Calculated properties

compound; space group; theory; VRH shear modulus G [GPa]; Young's modulus E in the Hill approximation [GPa]; largest normal-mode wavenumber at the simulation cell's Brillouin-zone center [cm-1]; enthalpy of mixing ΔH_mix from the P6/mmm end members YPt2Ni3 and LaPt2Ni3 [meV atom⁻¹]; Poisson's ratio ν_H in the Hill approximation; polycrystalline P-wave velocity [km/s]
La-Y-Pt-Ni compound LaYPt4Ni6; Immm; PET-OMat-S (machine-learned potential); 65.04; 170.7; 259.6; 3.385; 0.312; 4.496